Simulation summary

rhombohedral HfTi$_{6}$CN$_{6}$ [R3m, No. 160]; PBEsol+DMFT; maximum PM-phase persistent d-shell moment 0.099 μ_B; largest instantaneous d-electron local moment 1.443 μ_B
InCr4NiSe8 [I-4m2]; PBEsol+DMFT; maximum PM-phase persistent d-shell moment 3.215 μ_B; largest instantaneous d-electron local moment 3.443 μ_B
tetragonal Pb$_{2}$Mn [I4/mcm, No. 140]; PBEsol+DMFT (remark: not the ground state); maximum PM-phase persistent d-shell moment 3.335 μ_B; largest instantaneous d-electron local moment 3.515 μ_B
tetragonal Ga$_{2}$TiHf$_{2}$ [P4/mbm, No. 127], gallium-site silicon, 1 of 12 replaced; PBEsol+DMFT; maximum PM-phase persistent d-shell moment 0.611 μ_B; largest instantaneous d-electron local moment 1.693 μ_B
tetragonal CrTi$_{4}$N$_{5}$ [I4/mmm, No. 139], (001)-oriented surface, slab thickness = 10.4 Å; PBEsol+DMFT (remark: not the ground state); maximum PM-phase persistent d-shell moment 2.282 μ_B; largest instantaneous d-electron local moment 2.728 μ_B
tetragonal WV [P4/nmm, No. 129], (001)-oriented surface, slab thickness = 12.2 Å; PBEsol+DMFT; maximum PM-phase persistent d-shell moment 0.209 μ_B; largest instantaneous d-electron local moment 1.846 μ_B; ratio of the quasiparticle effective mass to the band mass 1.107
Fe4Co8SiGe3 [Pm-3m]; PBEsol+DMFT; maximum PM-phase persistent d-shell moment 2.548 μ_B; largest instantaneous d-electron local moment 2.737 μ_B
orthorhombic Cu$_{2}$CaO$_{3}$ [Pmmn, No. 59]; PBEsol+DMFT; maximum PM-phase persistent d-shell moment 0.820 μ_B; largest instantaneous d-electron local moment 0.929 μ_B